| Formula | Case | Functional | Remark | Shortest adsorbate–surface B–Ru distance [Å] |
|---|---|---|---|---|
| BCl3 adsorbed on Ru(0001), with a quarter layer of O in hcp hollows (2×2) | coverage 0.99 per nm², intact | vdW-DF2 | at best metastable, as a reacted form is lower in r2SCAN+rVV10 | 2.29 |